Relaxed structures from a DFT study of interstitial O at the perfect screw dislocation in GaAs (F-43m)

They can include metastable forms and reference structures, such as a clean host or a free molecule. Learned potentials proposed many of the starting structures, and made any amorphous part.

The defect in the dipole's cell (As288Ga288O), relaxed in r2SCAN:
577
Lattice="21.2493 -19.6576 2.0034 20.655 19.6576 -2.0062 0 0 16.0337" pbc="T T T"
Ga 30.106 10.234 -0.973
As 27.775 9.467 -0.754
Ga 13.839 6.889 -0.675
As 13.843 9.343 -0.744
As 25.464 6.184 -0.563
Ga 16.156 10.179 -0.595
Ga 23.124 10.262 -0.567
As 16.153 12.635 -0.559
Ga 25.43 13.559 -0.593
As 18.511 6.124 -0.503
Ga 20.821 6.965 -0.486
As 20.811 9.421 -0.528
As 23.114 12.718 -0.506
Ga 18.462 13.476 -0.472
Ga 18.54 3.671 -0.359
As 18.438 15.93 -0.325
Ga 20.738 16.785 -0.295
Ga 40.726 0.401 0.028
Ga 29.954 0.569 -0.021
As 20.662 19.233 -0.031
Ga 5.79 0.484 0.112
As 25.702 -3.655 0.388
Ga 14.122 -2.955 0.381
As 5.688 2.924 0.385
Ga 35.97 3.603 0.425
Ga 28.019 -2.808 0.475
As 33.658 2.731 0.594
Ga 8.004 3.696 0.62
As 11.853 -3.882 0.692
As 8.009 6.162 0.734
As 30.402 -6.941 0.842
Ga 11.811 -6.298 0.772
Ga 31.286 6.953 0.905
As 10.335 9.402 0.984
As 31.29 9.411 0.981
As 9.459 -6.969 1.119
Ga 10.33 6.941 1.064
Ga 32.705 -6.122 1.199
As 28.942 6.242 1.216
Ga 12.665 10.179 1.208
As 32.678 -3.631 1.293
As 12.727 2.784 1.331
Ga 28.941 3.813 1.294
Ga 26.615 10.282 1.293
As 15.018 6.09 1.375
As 17.325 9.378 1.426
As 24.296 9.455 1.422
As 26.616 12.743 1.364
Ga 14.979 13.454 1.429
Ga 7.041 -2.767 1.528
Ga 15.031 3.633 1.521
As 21.99 6.157 1.526
Ga 17.332 6.923 1.477
Ga 24.301 6.999 1.45
Ga 19.637 10.218 1.476
As 19.626 12.673 1.526
Ga 21.935 13.515 1.523
As 4.74 -3.639 1.585
Ga 35.018 -2.918 1.584
O 30.665 0.138 1.6
As 26.653 2.913 1.579
As 10.712 -0.568 1.659
As 19.71 2.851 1.682
Ga 22.012 3.701 1.666
As 21.9 15.968 1.68
As 34.853 -0.475 1.905
Ga 12.946 0.369 1.918
Ga 26.622 0.453 1.898
As 17.502 -0.453 2.024
As 24.352 -0.394 1.983
Ga 2.284 0.44 2.003
Ga 19.794 0.404 1.97
Ga 37.19 0.372 2.006
As 6.958 -0.332 2.096
As 20.006 -16.806 2.292
Ga 22.309 -15.952 2.307
As 22.197 -3.69 2.288
Ga 17.57 -2.904 2.275
Ga 24.499 -2.836 2.325
As 22.284 -13.498 2.444
As 19.921 -6.988 2.442
Ga 22.231 -6.144 2.446
As 15.269 -3.752 2.403
As 37.162 2.814 2.383
Ga 4.534 3.732 2.407
Ga 17.623 -12.746 2.49
Ga 24.595 -12.661 2.518
As 17.618 -10.286 2.542
As 24.593 -10.202 2.547
Ga 19.932 -9.445 2.492
Ga 15.279 -6.206 2.539
As 15.306 -13.587 2.588
As 26.912 -6.901 2.608
As 29.265 -3.614 2.619
Ga 10.612 -2.914 2.612
Ga 26.907 -9.358 2.68
As 9.176 3.013 2.722
Ga 32.476 3.63 2.737
Ga 12.965 -9.477 2.758
As 12.968 -7.027 2.773
Ga 29.243 -6.087 2.79
As 32.476 6.099 2.834
Ga 30.111 10.248 3.039
Ga 9.076 0.608 3.067
As 11.523 6.108 3.136
As 33.917 -7.026 3.194
Ga 8.289 -6.099 3.188
Ga 30.003 0.638 3.222
Ga 11.524 3.64 3.23
As 30.121 3.043 3.271
Ga 13.841 6.918 3.335
Ga 27.78 7.01 3.274
As 13.832 9.379 3.264
As 27.782 9.466 3.268
As 8.315 -3.629 3.361
Ga 31.553 -2.868 3.373
As 25.465 6.19 3.449
Ga 16.152 10.191 3.411
Ga 23.12 10.254 3.442
As 16.144 12.647 3.446
Ga 25.426 13.551 3.408
As 18.503 6.113 3.504
Ga 20.815 6.958 3.52
As 20.807 9.413 3.479
As 23.113 12.71 3.499
Ga 18.456 13.485 3.537
As 36.217 -3.749 3.566
Ga 3.545 -2.833 3.648
As 16.218 2.81 3.585
Ga 18.528 3.657 3.65
Ga 25.484 3.737 3.574
Ga 38.518 -2.903 3.695
As 23.182 2.889 3.69
As 18.427 15.94 3.684
Ga 20.728 16.792 3.716
As 38.45 -0.451 3.941
As 27.854 -0.353 3.915
As 3.387 -0.394 3.989
As 20.959 -0.423 3.997
Ga 16.263 0.371 3.967
Ga 23.236 0.44 3.966
Ga 40.744 0.403 3.998
As 20.639 19.241 3.989
As 13.936 -0.483 4.069
Ga 5.654 0.44 4.074
Ga 33.886 0.37 4.074
As 23.481 -16.77 4.287
Ga 18.821 -16 4.326
As 18.737 -3.727 4.293
Ga 21.036 -2.872 4.263
Ga 18.76 -6.181 4.44
As 25.682 -3.646 4.397
Ga 14.078 -2.927 4.388
As 5.71 2.908 4.394
As 18.798 -13.544 4.473
As 25.761 -13.473 4.528
Ga 21.111 -12.699 4.457
As 21.103 -10.242 4.498
Ga 23.417 -9.402 4.535
As 16.452 -7.022 4.528
As 23.407 -6.944 4.476
Ga 27.986 -2.791 4.465
As 31.678 -0.573 4.498
Ga 35.985 3.634 4.453
Ga 14.144 -12.764 4.639
Ga 16.456 -9.477 4.563
Ga 25.722 -6.104 4.567
As 33.68 2.787 4.641
Ga 28.075 -12.653 4.699
As 14.145 -10.311 4.711
As 28.076 -10.201 4.706
As 11.744 -3.662 4.678
Ga 7.997 3.834 4.68
Ga 11.758 -6.147 4.773
As 7.988 6.255 4.757
Ga 30.403 -9.423 4.937
As 30.413 -6.968 4.854
Ga 31.283 6.938 4.906
As 10.34 9.411 4.994
As 31.288 9.4 4.984
As 9.45 -6.946 5.136
Ga 10.334 6.954 5.07
Ga 32.767 -6.298 5.199
As 28.956 6.179 5.246
As 32.808 -3.883 5.274
Ga 12.668 10.177 5.252
Ga 26.602 10.29 5.298
As 12.72 2.734 5.368
Ga 28.944 3.722 5.364
As 15.012 6.072 5.378
As 17.323 9.375 5.429
As 24.29 9.451 5.431
As 26.599 12.742 5.375
Ga 7.061 -2.809 5.501
Ga 15.028 3.608 5.536
As 21.984 6.158 5.534
Ga 17.327 6.916 5.483
Ga 24.295 6.995 5.461
Ga 19.637 10.217 5.482
As 19.629 12.675 5.529
Ga 14.985 13.443 5.452
Ga 21.941 13.52 5.527
As 4.746 -3.654 5.584
Ga 35.076 -2.955 5.593
As 26.636 2.925 5.595
Ga 9.04 0.556 5.673
As 19.709 2.851 5.687
Ga 22.011 3.704 5.672
As 21.912 15.976 5.68
As 35.152 -0.503 5.936
Ga 19.779 0.402 5.946
Ga 26.707 0.484 5.885
As 17.497 -0.461 5.97
As 6.832 -0.388 6.024
As 24.415 -0.382 5.996
Ga 2.278 0.44 6.047
Ga 37.39 0.379 6.019
Ga 12.85 0.328 6.132
As 20.005 -16.808 6.293
Ga 22.308 -15.96 6.309
As 22.205 -3.683 6.305
Ga 17.56 -2.909 6.269
Ga 24.507 -2.825 6.347
As 22.286 -13.505 6.45
As 15.261 -3.761 6.383
As 37.197 2.813 6.386
Ga 4.53 3.73 6.388
Ga 17.629 -12.733 6.502
Ga 24.597 -12.664 6.526
Ga 19.936 -9.438 6.503
As 19.926 -6.982 6.456
Ga 15.276 -6.215 6.533
Ga 22.237 -6.139 6.458
As 15.316 -13.567 6.61
As 17.623 -10.277 6.556
As 24.588 -10.209 6.555
As 26.899 -6.932 6.61
As 29.228 -3.662 6.6
Ga 12.96 -9.483 6.732
Ga 26.907 -9.389 6.683
As 12.959 -7.028 6.719
As 9.17 2.869 6.653
Ga 29.221 -6.119 6.785
Ga 10.609 -3.015 6.825
Ga 32.434 3.638 6.781
As 32.459 6.104 6.85
As 31.684 -0.63 7.002
Ga 30.105 10.235 7.044
As 10.695 -0.59 7.083
As 11.508 6.101 7.14
Ga 8.267 -6.107 7.209
Ga 31.576 -3.059 7.185
Ga 11.48 3.639 7.205
As 33.919 -7.03 7.266
As 30.124 2.864 7.328
Ga 13.84 6.886 7.341
Ga 27.767 7.029 7.256
As 13.845 9.338 7.272
As 27.773 9.473 7.264
As 8.271 -3.65 7.402
Ga 16.157 10.176 7.421
Ga 23.122 10.263 7.45
Ga 25.428 13.561 7.423
As 18.509 6.125 7.513
As 25.462 6.185 7.457
Ga 20.819 6.966 7.53
As 20.809 9.422 7.488
As 16.156 12.631 7.457
As 23.113 12.72 7.511
Ga 18.464 13.475 7.545
As 36.223 -3.762 7.603
Ga 3.561 -2.824 7.649
As 16.24 2.817 7.601
Ga 25.478 3.73 7.607
Ga 38.52 -2.908 7.719
As 23.172 2.89 7.698
Ga 18.538 3.672 7.657
As 18.443 15.929 7.692
Ga 20.741 16.785 7.722
Ga 33.84 0.324 7.876
As 38.467 -0.461 8.014
As 3.486 -0.38 8.002
As 20.925 -0.419 7.995
As 27.783 -0.393 7.965
Ga 16.426 0.381 7.969
Ga 23.217 0.439 7.95
Ga 40.743 0.403 8.039
As 20.667 19.234 7.987
As 14.185 -0.505 8.056
Ga 5.79 0.484 8.128
As 23.474 -16.767 8.298
Ga 18.839 -15.988 8.336
As 18.72 -3.721 8.299
Ga 21.02 -2.868 8.268
Ga 29.988 0.555 8.33
Ga 18.75 -6.176 8.448
As 25.697 -3.659 8.406
Ga 14.122 -2.955 8.398
As 5.687 2.923 8.401
Ga 35.983 3.609 8.446
As 18.809 -13.536 8.48
As 25.764 -13.472 8.539
Ga 21.119 -12.696 8.463
As 21.107 -10.241 8.506
Ga 23.42 -9.403 8.544
As 16.439 -7.015 8.538
As 23.409 -6.948 8.486
Ga 28.011 -2.813 8.492
Ga 16.446 -9.472 8.574
Ga 25.724 -6.112 8.574
As 33.677 2.733 8.618
Ga 8.003 3.695 8.637
Ga 14.13 -12.748 8.653
Ga 28.071 -12.633 8.744
As 14.124 -10.285 8.72
As 28.076 -10.184 8.733
As 11.853 -3.882 8.709
Ga 11.811 -6.297 8.789
As 8.009 6.16 8.751
Ga 30.41 -9.417 8.95
As 30.407 -6.954 8.859
Ga 31.285 6.956 8.919
As 10.336 9.397 9.003
As 31.29 9.414 8.998
As 9.459 -6.968 9.136
Ga 10.329 6.937 9.082
Ga 32.722 -6.175 9.221
As 28.94 6.253 9.231
Ga 12.669 10.162 9.231
As 32.719 -3.7 9.313
As 12.726 2.784 9.348
Ga 28.955 3.829 9.306
Ga 26.611 10.289 9.309
As 15.017 6.09 9.393
As 17.324 9.378 9.445
As 24.294 9.458 9.438
As 26.614 12.748 9.38
Ga 14.984 13.443 9.449
Ga 7.04 -2.766 9.544
Ga 15.03 3.633 9.538
As 21.987 6.158 9.543
Ga 17.332 6.922 9.494
Ga 24.298 7.003 9.466
Ga 19.636 10.218 9.494
As 19.625 12.673 9.545
Ga 21.934 13.516 9.541
As 4.738 -3.637 9.601
Ga 35.046 -2.936 9.601
As 26.664 2.905 9.595
As 10.711 -0.567 9.675
As 19.707 2.852 9.698
Ga 22.008 3.703 9.683
As 21.899 15.968 9.699
As 34.932 -0.489 9.918
Ga 12.945 0.37 9.934
Ga 26.611 0.435 9.919
As 17.497 -0.453 10.041
As 24.34 -0.396 10.001
Ga 2.287 0.44 10.021
Ga 19.787 0.405 9.987
Ga 37.246 0.374 10.018
As 6.956 -0.332 10.113
As 20.011 -16.805 10.307
Ga 22.312 -15.951 10.323
As 22.195 -3.692 10.305
Ga 17.568 -2.904 10.292
Ga 24.496 -2.836 10.344
As 15.268 -3.752 10.42
As 37.176 2.814 10.4
Ga 4.534 3.732 10.424
As 22.285 -13.498 10.461
Ga 17.626 -12.743 10.508
Ga 24.596 -12.661 10.534
Ga 19.933 -9.444 10.509
As 19.921 -6.988 10.459
Ga 22.231 -6.144 10.463
As 15.31 -13.584 10.606
As 17.619 -10.285 10.559
As 24.593 -10.203 10.564
As 26.91 -6.906 10.623
Ga 15.279 -6.206 10.555
As 29.269 -3.631 10.629
Ga 10.611 -2.913 10.628
Ga 26.906 -9.362 10.697
As 9.175 3.013 10.739
Ga 12.965 -9.476 10.775
As 12.968 -7.027 10.79
Ga 29.241 -6.101 10.802
Ga 32.479 3.64 10.754
As 32.477 6.105 10.849
Ga 30.027 0.611 10.907
Ga 9.075 0.608 11.084
Ga 30.11 10.252 11.053
As 33.926 -7.048 11.221
Ga 8.288 -6.097 11.204
Ga 11.524 3.64 11.248
As 11.523 6.107 11.155
As 30.131 3.014 11.267
Ga 27.775 7.021 11.284
As 13.832 9.376 11.29
As 27.78 9.474 11.283
As 8.314 -3.627 11.378
Ga 31.58 -2.946 11.356
Ga 13.841 6.915 11.356
Ga 16.152 10.189 11.432
Ga 25.426 13.551 11.426
As 18.503 6.113 11.522
As 25.464 6.191 11.462
Ga 20.814 6.959 11.537
As 20.807 9.414 11.496
Ga 23.12 10.255 11.459
As 16.144 12.644 11.469
As 23.112 12.71 11.517
As 36.226 -3.761 11.589
As 16.217 2.81 11.603
Ga 25.483 3.736 11.577
Ga 18.455 13.484 11.557
Ga 38.526 -2.907 11.715
Ga 3.544 -2.832 11.666
As 23.181 2.89 11.703
Ga 18.527 3.658 11.667
As 18.425 15.939 11.708
Ga 20.726 16.791 11.737
As 27.916 -0.332 11.903
As 38.464 -0.456 11.968
As 3.386 -0.393 12.009
As 20.952 -0.423 12.012
Ga 16.262 0.372 11.985
Ga 23.226 0.441 11.979
Ga 40.754 0.402 12.02
As 20.636 19.24 12.015
As 13.934 -0.483 12.086
Ga 5.653 0.441 12.093
Ga 33.943 0.37 12.051
As 31.714 -0.589 12.233
As 23.481 -16.77 12.304
Ga 18.831 -15.997 12.343
As 18.736 -3.727 12.31
Ga 21.035 -2.872 12.28
As 25.694 -3.638 12.408
Ga 14.077 -2.927 12.406
As 5.71 2.909 12.412
As 18.803 -13.541 12.49
As 25.761 -13.473 12.545
Ga 21.114 -12.696 12.474
As 21.105 -10.24 12.515
As 16.452 -7.021 12.545
As 23.411 -6.941 12.492
Ga 18.761 -6.18 12.457
Ga 27.997 -2.768 12.466
Ga 35.992 3.634 12.469
Ga 16.457 -9.475 12.58
Ga 23.42 -9.399 12.551
Ga 25.726 -6.098 12.582
As 33.689 2.783 12.648
Ga 14.146 -12.761 12.656
Ga 28.075 -12.654 12.716
As 14.146 -10.309 12.728
As 28.075 -10.202 12.723
As 11.744 -3.661 12.695
Ga 7.997 3.834 12.698
Ga 11.759 -6.146 12.789
As 7.987 6.256 12.775
As 30.41 -6.971 12.871
Ga 31.282 6.945 12.917
Ga 30.401 -9.425 12.954
As 10.338 9.414 13.013
As 31.287 9.405 12.999
Ga 10.334 6.956 13.088
As 9.45 -6.943 13.152
Ga 32.764 -6.309 13.215
As 28.955 6.184 13.245
As 32.807 -3.896 13.292
Ga 28.943 3.729 13.344
Ga 12.664 10.186 13.274
Ga 26.603 10.29 13.316
As 12.72 2.734 13.386
As 15.013 6.072 13.398
As 17.324 9.375 13.448
As 24.291 9.45 13.447
As 26.6 12.741 13.392
Ga 7.061 -2.809 13.518
Ga 17.327 6.916 13.502
Ga 24.296 6.994 13.475
Ga 19.637 10.217 13.5
As 19.63 12.674 13.548
Ga 14.978 13.448 13.471
Ga 21.941 13.52 13.545
As 4.746 -3.654 13.602
Ga 35.074 -2.958 13.605
As 26.637 2.928 13.597
Ga 15.028 3.608 13.555
As 21.985 6.158 13.55
Ga 9.04 0.556 13.69
As 19.709 2.851 13.703
Ga 22.011 3.704 13.685
As 21.912 15.975 13.699
Ga 26.714 0.485 13.866
As 17.497 -0.461 13.988
As 35.139 -0.509 13.956
As 6.833 -0.388 14.042
As 24.42 -0.381 13.995
Ga 19.779 0.402 13.964
Ga 37.381 0.373 14.036
Ga 2.276 0.439 14.069
Ga 12.85 0.328 14.15
As 20.009 -16.808 14.312
Ga 22.31 -15.959 14.327
As 22.209 -3.682 14.32
Ga 17.56 -2.908 14.286
As 15.261 -3.761 14.4
Ga 24.513 -2.823 14.357
As 37.196 2.809 14.403
Ga 4.53 3.731 14.406
As 22.287 -13.504 14.467
Ga 17.632 -12.732 14.519
Ga 24.597 -12.662 14.544
Ga 19.937 -9.437 14.52
As 19.928 -6.981 14.472
Ga 22.239 -6.137 14.474
As 15.318 -13.566 14.626
As 17.624 -10.276 14.573
As 24.588 -10.208 14.572
As 26.899 -6.929 14.625
Ga 15.277 -6.214 14.55
As 29.22 -3.655 14.606
Ga 12.961 -9.48 14.748
Ga 26.907 -9.386 14.699
As 12.959 -7.026 14.736
As 31.655 -0.604 14.737
As 9.171 2.87 14.67
Ga 29.219 -6.113 14.801
Ga 10.609 -3.015 14.842
Ga 32.451 3.656 14.782
As 32.462 6.117 14.861
As 10.695 -0.59 15.101
Ga 8.267 -6.107 15.226
Ga 31.556 -3.008 15.161
Ga 11.48 3.64 15.222
As 11.508 6.102 15.157
As 33.909 -7.018 15.292
As 30.122 2.931 15.314
Ga 27.772 7.02 15.27
As 8.271 -3.65 15.419
As 36.209 -3.757 15.626
As 16.242 2.816 15.618
Ga 25.478 3.73 15.61
Ga 38.508 -2.907 15.739
Ga 3.561 -2.824 15.667
As 23.174 2.889 15.711
Ga 33.753 0.322 15.862
As 38.443 -0.46 16.042
As 3.487 -0.381 16.021
As 20.933 -0.418 16.009
As 27.752 -0.393 15.961
Ga 16.427 0.38 15.988
Ga 23.229 0.438 15.96
As 14.187 -0.505 16.074
As 23.474 -16.767 16.317
As 18.723 -3.72 16.315
Ga 21.024 -2.867 16.284
Ga 18.838 -15.99 16.353
As 18.808 -13.537 16.497
Ga 21.118 -12.696 16.48
As 21.108 -10.241 16.523
As 23.411 -6.947 16.502
Ga 18.752 -6.175 16.465
As 25.764 -13.471 16.557
Ga 16.448 -9.47 16.59
Ga 23.421 -9.402 16.561
As 16.44 -7.013 16.554
Ga 25.726 -6.109 16.591
Ga 14.134 -12.742 16.668
As 14.126 -10.28 16.736
As 28.077 -10.18 16.749
Ga 28.072 -12.63 16.761
Ga 30.409 -9.407 16.967
